First-principles data

compound	space group	functional	remark	result
BaSe2	I4/mmm	r2SCAN+rVV10 shifted to the HSE06 gap	-	long-wavelength refractive index 2.32; clamped-ion dielectric permittivity ε(∞) 5.40; real part of the complex refractive index at 589 nm 2.66; Δn (long-wavelength limit) 0.331; birefringence at 589 nm 0.378; direct absorption onset at α = 1 μm⁻¹ 2.08 eV
orthorhombic Sn2ScY	#26	r²SCAN	metallic, and in good metals electrons carry most of the heat	B/G ratio 1.79; longitudinal elastic wave velocity (vl) 4.58 km s⁻¹; shear sound velocity 2.59 km s⁻¹; Debye velocity 2.89 km s⁻¹; Debye characteristic temperature 291 K; minimal lattice thermal conductivity (k_min) 0.62 W/m-K
orthorhombic AlZnCu2Ca	#44	r²SCAN	-	spectral extent of optical hyperbolicity 0.00 eV; average imaginary part of the interband relative permittivity (800–2500 nm) 34
monoclinic Mg2LiCsCl6	#15	r2SCAN+rVV10	-	mean Cs Bader volume 38.3 Å³; mean Li Bader volume 3.7 Å³; mean Mg Bader volume 5.9 Å³; mean Cl Bader volume 36.3 Å³